DFT results

ωB97X-D3(BJ) run on gaseous Zr(NMe2)3(OSiH3)⁻, doublet, anion of: tris(dimethylamido)(siloxo)zirconium (remark: the ion is at best metastable) finished: largest N-Zr-O angle = 133 degrees